{"formula": "neighboring Sr–vacancy pair in HfO₂ (4-fold vacancy site, Δμ(O) = −1.9 eV)", "xc": "VASP (PBEsol, Makov-Payne)", "remark": "Fermi level 2 eV below the conduction edge", "formation energy [eV]": 3.45}
{"formula": "fourfold-coordinated vacancy in ZrO₂ at Δμ(O) = −2 eV", "xc": "VASP (HSE06 single points, Freysoldt)", "remark": "Fermi level 2 eV below the conduction edge", "formation energy [eV]": 3.93}